HfZrO4 (space group Pc), Al on Hf's site next to Y on Hf's site, polar orthorhombic phase, Hf and Zr in alternate (001) planes, charge -1, spin 1/2, about C1 symmetry, nucleus: Y with 7 O at 2.14 to 2.56 Å, part of the defect, 2.56 Å from the atom with the most spin by PBEsol on HSE06 geometries (remark: this charge is never the stable one; the isotropic part lacks core polarization) -> isotropic ⁸⁹Y hyperfine coupling a 0.52 MHz, axial ⁸⁹Y hyperfine coupling b (A∥ = a + 2b) -0.93 MHz